First-principles data

Crystal  Space group  System  Theory  Remark  Energy relative to the P3m1 order with 33% unlike pairs [meV/atom]
Ga2AlN3  No. 156  P3m1 order with 17% unlike pairs  PBE+D3(BJ)  doubtful: it includes the strain energy of another functional's geometry  -1.244